compound & space group & system & theory & remark & result \\
\hline
Nb2FePtSn2 & I-42d & +1.5% biaxial strain in the (100) plane & PET-OMat-S (machine-learned potential) & - & E_strained − E_unstrained 6.990 meV atom⁻¹; mean in-plane normal stress in the tension-positive convention 3.888 GPa \\
Ti₃Mo₂Si₂C₇ & #160 & (0001) biaxial strain, ε = -2.25% & r²SCAN & - & unit-cell parameter a 3.145 Å; c-axis lattice parameter 58.26 Å; density 4.748 g/cm3; average nearest-neighbor distance 1.951 Å; minimum first-shell distance around Ti 1.982 Å; longest Ti–X distance (X = first-shell neighbor) 2.105 Å \\
AuSn & #187 & at the lattice parameters of AuAl & N12 & - & lowest optical phonon frequency at Γ (imaginary shown as negative) 176.5 1/cm \\
ZnInGaS₄ & #82 & - & MACE-MPA-0 (machine-learned potential) & - & Voigt–Reuss–Hill shear modulus 23.57 GPa; Young's modulus (Voigt–Reuss–Hill average) 59.76 GPa; c11 59.51 GPa; c12 36.42 GPa; c13 31.39 GPa; c33 68.90 GPa \\
P₂Te₂S & #166 & - & vdW-DF2 & - & harmonic mean of the directional hole effective masses 0.380 m₀; Voigt–Reuss–Hill shear modulus 16.35 GPa; Young's modulus (Voigt–Reuss–Hill average) 41.02 GPa; c11 88.43 GPa; c12 17.50 GPa; c13 11.94 GPa \\
SnGe₂Pb₂ & #8 & - & r²SCAN & - & density 6.996 g/cm3; average nearest-neighbor distance 2.660 Å; unit-cell parameter a 14.88 Å; lattice parameter b 4.400 Å; c-axis lattice parameter 11.17 Å; angle between the a and c axes of the conventional cell 118.3 deg \\
ScNiAs & F-43m & - & GGA-PBEsol & - & theoretical bandgap energy 0.48 eV \\
Ta₃Co₅ & #65 & - & TM & - & electronic DOS in a window of about ±0.4 eV centered on the Fermi energy 0.919 states/eV per atom \\
WRu₂Ni & #123 & - & r²SCAN & without LO-TO splitting & highest-frequency Γ mode without LO–TO splitting 235 1/cm \\
Ti₂V₂CN₃ & #65 & - & optPBE-vdW & - & electronic DOS in a window of about ±0.2 eV centered on the Fermi energy 0.564 states/eV per atom \\
SrZn₂PbTeSe₃ & #6 & - & HSE & - & theoretical lowest direct bandgap 2.231 eV \\
Cu₅Ge & #155 & (0001) biaxial strain, ε = +1.6% & GGA-PBEsol & - & electronic DOS in a window of about ±0.2 eV centered on the Fermi energy 0.299 states/eV per atom; E_strained − E_unstrained 5.147 meV atom⁻¹; mean in-plane normal stress in the tension-positive convention 4.067 GPa \\